Simulation summary

crystal  symmetry  case  functional  remark  result
Sc5IrIn4  P4/mmm  -  r²SCAN  -  spin polarization around the Fermi energy 3.00 %; Hill shear modulus 46.05 GPa; Hill-averaged Young's modulus 116.5 GPa; stiffness matrix element C11 125.0 GPa; stiffness matrix element C12 53.85 GPa; stiffness matrix element C13 65.53 GPa
Nb4MoGe3  No. 140  -  r²SCAN  -  average DOS within approximately ±0.4 eV of the Fermi level 0.555 states/eV per atom
Al2C  No. 194  -  GGA-PBEsol  -  average DOS within approximately ±0.2 eV of the Fermi level 0.063 states/eV per atom
(100) Y2Pd2Cu3 surface  No. 12  thickness t = 4.4 Å  PBEsol+DMFT  -  highest long-lived on-site d-electron moment in the paramagnetic (PM) phase 0.000 μB; largest instantaneous d-electron local moment 0.666 μB; mass enhancement factor 1.004
Ga2AlN2As  No. 6  Vac_N^{×} (site 1 of 4), supercell size: 24 atoms  GGA-PBEsol  -  average DOS within approximately ±0.4 eV of the Fermi level 0.167 states/eV per atom
TaFeSi  No. 62  -  GGA-PBEsol  -  average DOS within approximately ±0.4 eV of the Fermi level 0.732 states/eV per atom
HfPtSe2Te2  Cm  sheet, 1 layer  rVV10  -  energy of cleavage 0.4 J/m2
ZrCu2In  Fm-3m  (110) surface, 4.5 Å film  GGA-PBEsol  -  average DOS within approximately ±0.2 eV of the Fermi level 0.734 states/eV per atom
(110) PdAg4Zn5 surface  No. 123  thickness t = 8.8 Å  GGA-PBEsol  -  work function Φ 4.7 eV
(001) Ag4Zn surface  No. 12  thickness t = 9.0 Å  vdW-DF3-opt2  doubtful  average DOS within approximately ±0.2 eV of the Fermi level 0.299 states/eV per atom
D0c Pt3Al  -  Ni_Al, Ni doping level: 25%  AM05  -  average DOS within approximately ±0.4 eV of the Fermi level 0.941 states/eV per atom; spin polarization around the Fermi energy -13.38 %; total spin magnetic moment of the cell 1.111 μB; largest atomic spin magnetic moment 0.661 μB
V2NbMoTe8  Pmm2  Mn substituting for V (site 1 of 2), 1 in 4  rVV10  doubtful: two programs disagree under rVV10  average DOS within approximately ±0.4 eV of the Fermi level 0.587 states/eV per atom; spin polarization around the Fermi energy 15.78 %; total spin magnetic moment of the cell 0.403 μB
(001) PtNiZn3 surface  No. 15  thickness t = 8.6 Å  HSE  -  calculated E_g 0.0 eV
(100) Cu5Sn surface  No. 65  thickness t = 7.6 Å  vdW-DF3-opt2  -  work function Φ 4.7 eV
(010) B3NPAs surface  No. 8  thickness t = 8.9 Å  HSE  doubtful: it includes the strain energy of another functional's geometry  surface energy per unit area -0.3 J/m2
(101) MnFe2F8 surface  No. 121  thickness t = 8.7 Å  r²SCAN  not the ground state  magnetization M 1.4 μB per atom
Cu4CrSe4  No. 121  W_Cr, 1/4 substitution  GGA-PBEsol  -  average DOS within approximately ±0.4 eV of the Fermi level 0.427 states/eV per atom; spin polarization around the Fermi energy 81.44 %; total spin magnetic moment of the cell 8 μB; largest atomic spin magnetic moment 2.671 μB
Al2BP2As  No. 156  Pb_Al (site 4 of 4), 1/16 substitution  MACE-MPA-0 (machine-learned potential)  -  ΔE_sub 2.1 eV
ordered In0.75Al0.25P0.5As0.5  No. 156  Al_i^{×}, supercell size: 32 atoms  sX-LDA  -  calculated energy gap between occupied and unoccupied states 0.000 eV
Fe4CoGe2  No. 166  Ge_Fe^{×} (next to 1 Co, 9 Fe and 4 Ge), supercell size: 28 atoms  r²SCAN  -  mean outward NN displacement Δr around the defect 0.025 Å; max. displacement of host atoms 0.283 Å
Mo4SeS2Te5  Cm  -  r2SCAN+rVV10  -  mean bond length at the Se site for 3-fold coordination 2.563 Å
(100) Rb2SiH5F surface  No. 107  thickness t = 11.4 Å  HSE  -  surface energy per unit area 0.2 J/m2
(010) CsThS2F surface  No. 11  thickness t = 10.4 Å  GGA-PBEsol  -  electron affinity 2.4 eV
Zr6PtPd  No. 200  Vac_Pt^{×}, supercell size: 32 atoms  r²SCAN  -  average DOS within approximately ±0.4 eV of the Fermi level 1.102 states/eV per atom